| formula | space group | functional | remark | result | expt. |
|---|---|---|---|---|---|
| TlMnCl4 | P-1 | r²SCAN | - | largest atomic moment 3.62 μB; magnetisation 0.29 T | - |
| Mn2Ir2Al | I4/mmm | r²SCAN | - | largest atomic moment 3.82 μB; magnetisation 0.00 T; size of the spin polarisation at Fermi level 0.0 %; lead of parallel spins over the best other order -346 meV per magnetic atom | - |
| LiCuFe2Se4 | Fmm2 | r²SCAN | - | largest atomic moment 3.43 μB; magnetisation 0.00 T; lead of parallel spins over the best other order -408 meV per magnetic atom | - |
| cobalt manganese selenide (CoMnSe2) | Pna21, No. 33 | r²SCAN | - | largest atomic moment 4.22 μB; magnetisation 0.25 T; lead of parallel spins over the best other order -177 meV per magnetic atom | - |
| rubidium manganese oxide (Rb3MnO4) | Cmc21, No. 36 | GGA-PBE | - | largest atomic moment 1.38 μB; magnetisation 0.00 T; lead of parallel spins over the best other order -2 meV per magnetic atom | - |
| nickel thorium telluride (NiThTe3) | Cmcm, No. 63 | r²SCAN | - | largest atomic moment 1.05 μB; magnetisation 0.00 T; lead of parallel spins over the best other order -103 meV per magnetic atom | - |
| LuPdB | P63/mmc | r²SCAN | - | largest atomic moment 0.06 μB; magnetisation 0.06 T; size of the spin polarisation at Fermi level 4 %; lead of parallel spins over the best other order 1 meV per magnetic atom | - |
| lutetium uranium nitride (LuU4N5) | I4/mmm, No. 139 | r²SCAN | the magnetic order is undecided | largest atomic moment 1.52 μB; magnetisation 0.00 T; size of the spin polarisation at Fermi level 0.0 %; lead of parallel spins over the best other order -3.8 meV per magnetic atom | - |
| iron vanadium oxide (Fe3VO6) | P-1, No. 2 | GGA-PBEsol | - | largest atomic moment 3.02 μB; magnetisation 0.49 T; size of the spin polarisation at Fermi level 12 %; lead of parallel spins over the best other order -283 meV per magnetic atom | - |
| Co1 O6 Si2 Sr1 | C2/c, No. 15 | GGA-PBEsol | - | largest atomic moment 2.50 μB; magnetisation 0.00 T; lead of parallel spins over the best other order -4 meV per magnetic atom | - |
| Co2FeO4 | Fd-3m | r²SCAN | - | largest atomic moment 3.51 μB; magnetisation 0.00 T; size of the spin polarisation at Fermi level 100 %; lead of parallel spins over the best other order -70 meV per magnetic atom | saturation moment per atom 0.14 μB (spinel, 0 K) |
| Fe2 Na3 O6 Sb1 | C2/m, No. 12 | GGA-PBE | - | largest atomic moment 3.42 μB; magnetisation 0.00 T; size of the spin polarisation at Fermi level 0.0 %; lead of parallel spins over the best other order -1 meV per magnetic atom | - |
| intermetallic Gd5Mg2Ag10Cd3 | I4/mmm, No. 139 | r²SCAN | - | largest atomic moment 7.22 μB; magnetisation 1.05 T; size of the spin polarisation at Fermi level 7 %; lead of parallel spins over the best other order 14 meV per magnetic atom | - |
| Y3Co2 | Pnnm | r²SCAN | - | largest atomic moment 1.47 μB; magnetisation 0.06 T; size of the spin polarisation at Fermi level 22 %; lead of parallel spins over the best other order -23 meV per magnetic atom | - |
| bismuth uranium nitride (BiU2N2) | I4/mmm, No. 139 | GGA-PBE | - | largest atomic moment 1.24 μB; magnetisation 0.37 T; size of the spin polarisation at Fermi level 92 %; lead of parallel spins over the best other order 18 meV per magnetic atom | - |
| Mn8FeGe | P21 | r²SCAN | - | largest atomic moment 3.72 μB; magnetisation 0.73 T; size of the spin polarisation at Fermi level 15 %; lead of parallel spins over the best other order -173 meV per magnetic atom | - |
| CrTaF8 | C2/c | r²SCAN+U | the magnetic order is undecided | largest atomic moment 2.42 μB; magnetisation 0.21 T; lead of parallel spins over the best other order 0.0 meV per magnetic atom | - |
| europium chromium boride (EuCr2B6) | Immm, No. 71 | GGA-PBE | - | largest atomic moment 6.41 μB; magnetisation 0.00 T; size of the spin polarisation at Fermi level 0.0 %; lead of parallel spins over the best other order -6 meV per magnetic atom | - |
| La2MnCrO6 | C2/m | r²SCAN+U | - | largest atomic moment 3.27 μB; magnetisation 0.00 T; lead of parallel spins over the best other order -28 meV per magnetic atom | - |
| ZrMnB4 | Pbam | r²SCAN | - | largest atomic moment 1.86 μB; magnetisation 0.00 T; size of the spin polarisation at Fermi level 0.0 %; lead of parallel spins over the best other order -8 meV per magnetic atom | - |
| titanium manganese hydride (Ti2Mn2H) | Imma, No. 74 | r²SCAN | - | largest atomic moment 2.70 μB; magnetisation 0.16 T; size of the spin polarisation at Fermi level 7 % | - |
| Mg5Mn2O8 | Immm | r²SCAN+U | - | largest atomic moment 4.20 μB; magnetisation 0.00 T; lead of parallel spins over the best other order -8 meV per magnetic atom | - |
| strontium iron nitride (SrFe2N3) | Cc, No. 9 | r²SCAN | - | largest atomic moment 2.98 μB; magnetisation 0.00 T; size of the spin polarisation at Fermi level 0.0 % | - |
| gallium molybdenum selenide (GaMo4Se8) | Imm2, No. 44 | GGA-PBE | - | largest atomic moment 0.18 μB; magnetisation 0.04 T; lead of parallel spins over the best other order 1 meV per magnetic atom | - |